DFT results

With r2SCAN+rVV10, we obtain for the (001) surface of La6Ir2Te3Se in C2/m (ending in La over Te) a WF of 3.1 eV.
Calculations on the (010) surface plane of VAs in Cmcm, orthorhombic (As-terminated, with 2 V beneath) with DFT-r2SCAN yield a WF of 5.0 eV.